Calculations on panichiite ((NH4)2SnCl6) with r2SCAN+rVV10 shifted to the HSE06 gap yield a direct absorption onset at α = 10 μm⁻¹ of 4.95 eV, a direct-transition absorption coefficient α(589 nm) of 0.00 per μm and an ideal solar cell efficiency η (thickness L = 0.5 μm, direct absorption) of 0.0 %.

Calculations on Y8IrIn2 (C2/m) with r2SCAN yield an imaginary part of the interband dielectric function at 0.5 eV of 50, an imaginary part of the interband dielectric function at 0.75 eV of 45, an imaginary part of the interband dielectric function at 1 eV of 36, an imaginary part of the interband dielectric function at 1.25 eV of 28, an imaginary part of the interband dielectric function at 1.5 eV of 23 and an imaginary part of the interband dielectric function at 2 eV of 17.

Calculations on PmDyV2O8 (I-4m2) with r2SCAN yield a m* of holes parallel to the (001) plane of 3.6 m_e and a hole effective mass along the c axis of 7.1 m_e.

With r2SCAN, we obtain for La5Co4 (C2/m) a C44 of 14.4 GPa, a C55 of 20.6 GPa, a C66 of 17.2 GPa, a C15 of 0.0 GPa, a C25 of 3.1 GPa and a C35 of -6.5 GPa.

With r2SCAN+rVV10, we obtain for Gd2H2IBr3 (P3m1) a θCW of -17 K.

Calculations on BaAu2SiTe4 (I-42m) with r2SCAN+rVV10 yield an average Bader volume of Ba of 28.3 Å3, an average Bader volume of Au of 29.1 Å3, an average Bader volume of Si of 15.8 Å3 and an average Bader volume of Te of 36.2 Å3.

Calculations on V6CrRu (Pm-3) with r2SCAN yield an enthalpy of formation of -0.11 eV atom⁻¹.

Calculations on YPt7Sn2Ge2 (I4/mmm) with r2SCAN yield a width of the hyperbolic region of 0.00 eV and an average interband contribution to Im(ε) in the 800–2500 nm range of 46.